Simulation summary

Crystal  Symmetry  Case  Functional  Average DOS within approximately ±0.2 eV of the Fermi level [states/eV per atom]
rhombohedral TaMo4(0001) surface  R-3m, rhombohedral  d_slab = 18.2 Å  SCAN  0.615